formula & space group & functional & result \\
\hline
ordered LaTe0.25S0.75 & P63/mmc, No. 194 & r2SCAN+rVV10 & average Bader volume of La 23.3 Å³; average Bader volume of Te 40.6 Å³; average Bader volume of S 28.2 Å³ \\
Cl6HfKNa & P-31c, No. 163 & r2SCAN+rVV10 & average Bader volume of K 21.6 Å³; average Bader volume of Na 9.1 Å³; average Bader volume of Hf 11.4 Å³; average Bader volume of Cl 35.1 Å³ \\
La2RhRuO8 & P-1 & DFT-r2SCAN & average Bader volume of La 18.6 Å³; average Bader volume of Rh 10.2 Å³; average Bader volume of Ru 10.0 Å³; average Bader volume of O 14.0 Å³ \\
AlCl4 & C2/m, No. 12 & r2SCAN+rVV10 & average Bader volume of Al 4.1 Å³; average Bader volume of Cl 28.9 Å³ \\
RbBrO3 & R3m & DFT-r2SCAN & average Bader volume of Rb 25.9 Å³; average Bader volume of Br 13.4 Å³; average Bader volume of O 16.9 Å³ \\
CaAg2P2 & I4/mmm & DFT-r2SCAN & average Bader volume of Ca 14.0 Å³; average Bader volume of Ag 18.8 Å³; average Bader volume of P 21.9 Å³ \\
ordered Cs0.4Na0.6H & C2/m, No. 12 & DFT-r2SCAN & average Bader volume of Cs 40.2 Å³; average Bader volume of Na 10.9 Å³; average Bader volume of H 20.4 Å³ \\
CMgSc2Zr & P4/mmm, No. 123 & DFT-r2SCAN & average Bader volume of Sc 13.8 Å³; average Bader volume of Mg 19.0 Å³; average Bader volume of Zr 32.0 Å³; average Bader volume of C 18.8 Å³ \\